First-principles data

Au3PtY4 [#25], Zn_Au defect (site 1 of 3), 1-in-12 replacement; r2SCAN+SOC (remark: doubtful: it includes the strain energy of another functional's geometry); substitution energy E_sub: 1.23 eV